DFT results

Crystal; Case; Method; Remark; E_B(Nb 3d5/2) + Φ(adsorbate-free surface) − E_B(Nb 3d5/2 of Nb bonded to 5 Cl in gas-phase NbCl5) [eV]; Initial-state Nb 3d5/2 binding energy shift (vs. Nb bound to 5 Cl in gaseous NbCl5, work function of the adsorbate-free surface added) [eV]; Final-state (FS) term of the Nb 3d5/2 CLS (ref. Nb bound to 5 Cl in NbCl5 gas, adsorbate-free surface WF added) [eV]
Ir(111), with a quarter layer of O in fcc hollows (2×2); "Nb atom (in Cl4Nb; bonded to 4 Cl, and to O and 2 Ir of the surface) of reacted NbCl5 (split into Cl4Nb (on Ir and O) and Cl (on Ir)), coverage 0.98 per nm²"; r2SCAN ΔSCF on r2SCAN+rVV10 geometries; "not checked against measurements; other products may be lower; less sure for a transition metal in a compound"; -4.02; -1.18; -2.84